Simulation summary

formula & symmetry & theory & remark & result & observed \\
\hline
ordered Ta$_{0.4}$Nb$_{0.6}$ & R$\bar{3}$m & DFT-PBEsol & - & resistivity times mean free path, ρλ (in the basal plane) 5.266 10⁻¹⁶ Ω m²; resistivity times mean free path, ρλ (along c) 5.610 10⁻¹⁶ Ω m²; Poisson's ratio (Hill average) 0.375; longitudinal speed of sound in a polycrystal 4.656 km/s; transverse speed of sound in a polycrystal 2.081 km/s; elastic Debye temperature 268.8 K & Ta0.4Nb0.6 (alloy, Im-3m): Debye temperature = 260 K \\
HfZrCSi & P4/mmm & DFT-PBEsol & without LO-TO splitting & highest zone-center phonon frequency 476 cm-1 & - \\